DFT (r2SCAN) gives ScF₃ [P3̄m1, no. 164] a computed least direct gap of 6.40 eV. DFT (r2SCAN) gives CsPt₂Al [I4̄2d, no. 122] a computed band gap of 0.50 eV. r2SCAN+rVV10 predicts that InAlSnO₄ [P2₁/m, no. 11] has an energy of formation of -2.24 eV per atom. r2SCAN+rVV10 gives GaNbSbO₅ [Pbam, no. 55] an energy of formation of -2.08 eV per atom. DFT (r2SCAN) predicts that Bi₂IrTe₅ [P1̄, no. 2] has a net moment of 0.00 μB per atom. DFT (r2SCAN) predicts that MgScSbO₅ [Cmc2₁, no. 36] has a volume of 12.7 Å³ per atom. DFT (r2SCAN) gives ScRe₂Os₂B₃C₂ [P6₃/mmc, no. 194] a computed band gap of 0.00 eV. DFT (r2SCAN) gives RbIn₂ [Pm3̄m, no. 221] a volume of 42.7 Å³ per atom. r2SCAN+rVV10 gives CuZrSbO₅ [R3m, no. 160] a density of 6.46 g/cm³, an energy above competing phases of 351 meV/atom, a cohesive energy of 5.27 eV/atom and a states at Fermi level of 0.16 per eV per atom. DFT (r2SCAN) predicts that Al₂WO₅ [P1̄, no. 2] has a largest atomic moment of 0.14 μB, a magnetisation of 0.00 T and a lead of parallel spins over the best other order of 8 meV per magnetic atom. DFT (r2SCAN) gives thortveitite-type Sc2Ge2O7 [C2/m] a computed band gap of 5.07 eV. r2SCAN+U gives BaNi₂TiO₆ [C2/m, no. 12] an energy of formation of -2.17 eV per atom. r2SCAN+rVV10 gives BaLaO₂ [R3̄m, no. 166] a volume of 18.7 Å³ per atom. DFT (r2SCAN) gives TaIr₁₂In₃B₂ [Pn3̄m, no. 224] a net moment of 0.00 μB per atom. DFT (r2SCAN) gives La₂Ge₂VN₅ [C2, no. 5] a volume of 15.3 Å³ per atom. derived from the RPA on the spins' coupling (on r2SCAN+U's orbitals) predicts that La₂NiMnO₆ [P2₁/c, no. 14] has a lead of the best antiparallel order over parallel spins by the RPA of -23 meV per magnetic atom. r2SCAN+rVV10 predicts that MgGaBi [P3m1, no. 156] has a net moment of 0.00 μB per atom. r2SCAN+rVV10 gives HfTa₂Se₄ [Pnnm, no. 58] a shear modulus of 74 GPa and a Young's modulus of 184 GPa. DFT (r2SCAN) predicts that Sr₂MnOS₃ [P1, no. 1] has a volume of 23.0 Å³ per atom. DFT (r2SCAN) gives Ba4SrO5 [I4/m] a density of 5.82 g/cm³, an energy above competing phases of 15 meV/atom and a cohesive energy of 5.20 eV/atom. DFT (r2SCAN) gives Ti₂RhCu₂Ge₂Si₂ [Cmce, no. 64] a net moment of 0.00 μB per atom. DFT (r2SCAN) predicts that Nb3N4 [Cmcm] has a density of 7.29 g/cm³, an energy above competing phases of 92 meV/atom, a cohesive energy of 6.62 eV/atom and a states at Fermi level of 0.33 per eV per atom. r2SCAN+rVV10 predicts that YCrNbO7 [P21/c] has an energy of formation of -2.71 eV per atom. r2SCAN+rVV10 gives a BaCdInBi₂(101̄2) slab [P6₃/mmc, no. 194] (remark: perhaps lowered by a distortion) a surface energy of 0.55 J/m². DFT (r2SCAN) predicts that Ca3ZrO5 [P63/mmc] has a density of 4.19 g/cm³, an energy above competing phases of 216 meV/atom and a cohesive energy of 6.12 eV/atom. DFT (r2SCAN) gives Ag₂HfSiO₅ [P4/nmm, no. 129] an energy of formation of -2.23 eV per atom. DFT (r2SCAN) predicts that Mn3Ni14Be8Si3 [P4/mmm] has an energy of formation of -0.44 eV per atom. DFT (r2SCAN) gives Ba3NiPd5 [P-3m1] a volume of 20.9 Å³ per atom. r2SCAN+rVV10 predicts that NiAgZnBi2 [R3m] has an energy of formation of 0.07 eV per atom. DFT (r2SCAN) gives Re₃OsN [Pmm2, no. 25] a net moment of 0.00 μB per atom. r2SCAN+rVV10 predicts that ScTi₂Se₆ [C2/m, no. 12] has a volume of 22.7 Å³ per atom. r2SCAN+U gives WBO4 [Amm2] a net moment of 0.00 μB per atom.